Calculated properties

Q: What does HSE06 hybrid DFT give for a molybdenum atom occupying an iron lattice site (Mo_Fe) in MnFe3Si4 (R3) (1 in 12) (remark: doubtful: it includes the strain energy of another functional's geometry)?
A: The substitution energy E_sub is -0.90 eV.

Task: estimate the HSE06 hybrid DFT result for a nickel atom occupying a zinc lattice site (Ni_Zn) in stannite-type Cu2ZnSiTe4 (1 in 4) (remark: doubtful: it includes the strain energy of another functional's geometry).
Answer: substitution energy E_sub 0.81 eV

Task: estimate the DFT-LDA result for a cobalt atom occupying a zinc lattice site (Co_Zn) (site 2 of 3) in zinc orthosilicate-V (1 in 8) (remark: doubtful: it includes the strain energy of another functional's geometry).
Answer: substitution energy E_sub 2.25 eV

Q: What does r2SCAN meta-GGA give for a barium atom occupying a lanthanum lattice site (Ba_La) in LaCu4In (F-43m) (1 in 4)?
A: The substitution energy E_sub is 1.69 eV.

Task: estimate the r2SCAN+D3(BJ) result for an arsenic atom occupying a phosphorus lattice site (As_P) in trigonal bismuth(III) phosphate (1 in 6).
Answer: substitution energy E_sub 4.11 eV

Q: What does optB86b-vdW give for a lead atom occupying a strontium lattice site (Pb_Sr) in tetragonal strontium titanium oxide (I4/mcm) (1 in 8) (remark: doubtful: it includes the strain energy of another functional's geometry)?
A: The substitution energy E_sub is 4.35 eV.

Task: estimate the r2SCAN meta-GGA result for a lead atom occupying an indium lattice site (Pb_In) in Y6PtIn2 (P-62m) (1 in 6).
Answer: substitution energy E_sub -0.37 eV

Q: What does DFT-LDA give for Cd substituting for Mg in Ca2MgCu2 (P-3m1) (1 in 6) (remark: doubtful: it includes the strain energy of another functional's geometry)?
A: The substitution energy E_sub is -0.23 eV.

Q: What does DFT (PBEsol) give for a tin atom occupying a germanium lattice site (Sn_Ge) in wurtzite-derived magnesium germanium nitride (1 in 8)?
A: The substitution energy E_sub is 1.17 eV.

Task: estimate the r2SCAN+SOC result for a phosphorus atom occupying a sulfur lattice site (P_S) in Cs2WSBr5 (I4mm) (1 in 4) (remark: doubtful: it includes the strain energy of another functional's geometry).
Answer: substitution energy E_sub 1.43 eV

Q: What does rVV10 give for an yttrium atom occupying a titanium lattice site (Y_Ti) in 1T-titanium(IV) selenide (P-3m1) (1 in 9)?
A: The substitution energy E_sub is -0.61 eV.

Task: estimate the HSE06 hybrid DFT result for a germanium atom occupying a platinum lattice site (Ge_Pt) (next to 10 Pt and 2 V) in VPt8 (I4/mmm) (1 in 24) (remark: doubtful: it includes the strain energy of another functional's geometry).
Answer: substitution energy E_sub -0.80 eV

Task: estimate the MS0 result for a lead atom occupying an indium lattice site (Pb_In) in Ti5In3 (P63/mcm) (1 in 12) (remark: doubtful: it includes the strain energy of another functional's geometry).
Answer: substitution energy E_sub -0.21 eV

Task: estimate the AM05 result for a germanium atom occupying a phosphorus lattice site (Ge_P) (next to 2 Al, 1 Ga and 1 P) in GaAlP2 (C2/m) (1 in 16) (remark: doubtful: it includes the strain energy of another functional's geometry).
Answer: substitution energy E_sub 1.49 eV

Q: What does HSE06 hybrid DFT give for Ge substituting for Ga in Ti6Ga2P (P-62m) (1 in 6)?
A: The substitution energy E_sub is -1.00 eV.

Q: What does HSE06 hybrid DFT give for an indium atom occupying a zinc lattice site (In_Zn) in Zn3Ga2Se6 (R3) (1 in 9) (remark: doubtful: it includes the strain energy of another functional's geometry)?
A: The substitution energy E_sub is 1.81 eV.

Task: estimate the HSE06 hybrid DFT result for an arsenic atom occupying a silicon lattice site (As_Si) (5-fold site) in La2ScPd4Si3 (C222) (1 in 9) (remark: doubtful: it includes the strain energy of another functional's geometry).
Answer: substitution energy E_sub -0.55 eV

Task: estimate the DFT (PBEsol) result for a copper atom occupying a palladium lattice site (Cu_Pd) in MnP-type palladium monosilicide (1 in 16).
Answer: substitution energy E_sub 1.43 eV

Task: estimate the PET-OMat-S (machine-learned potential) result for a phosphorus atom occupying a carbon lattice site (P_C) (next to 1 Si) in SnSi4C3Ge2 (P3m1) (1 in 9).
Answer: substitution energy E_sub 0.40 eV

Task: estimate the HSE06 hybrid DFT result for a magnesium atom occupying a manganese lattice site (Mg_Mn) in MnBiO4 (Cmmm) (1 in 4) (remark: doubtful: it includes the strain energy of another functional's geometry).
Answer: substitution energy E_sub -1.61 eV

Q: What does DFT (PBEsol) give for a tin atom occupying a gallium lattice site (Sn_Ga) (next to 8 Ga, 2 Mg and 2 Zn) in MgZnGa6 (P4/mmm) (1 in 24) (remark: doubtful)?
A: The substitution energy E_sub is 0.14 eV.

Task: estimate the PET-OMat-S+D3(BJ) (machine-learned potential) result for C substituting for As in Sb2AsS2 (C2/m) (1 in 6).
Answer: substitution energy E_sub 2.96 eV

Q: What does MACE-MPA-0 (machine-learned potential) give for a gallium atom occupying an aluminum lattice site (Ga_Al) (next to 6 Al and 8 Ru) in Ru3AuAl4 (Pmmm) (1 in 16)?
A: The substitution energy E_sub is 0.73 eV.

Q: What does HSE06 hybrid DFT give for a phosphorus atom occupying a sulfur lattice site (P_S) (site 2 of 2) in Y4AlS3 (Cmmm) (1 in 12)?
A: The substitution energy E_sub is 0.63 eV.